DFT results

TASK gives (C_O + F) near the a-SiO₂/a-InGaZnO₄ interface (model 2) (1.9 Å from interface 1 on the amorphous InGaZnO₄ side) (remark: one site in one model; one charge is only metastable; the glass itself may hold the carrier; includes a wider rearrangement of the stack; an unsure charge correction; its depth differs with its charge; the same calculation in HSE06 missed its lab check) a thermodynamic charge-state transition energy (+5/+3) measured from the valence band top of amorphous InGaZnO₄ of 2.93 eV.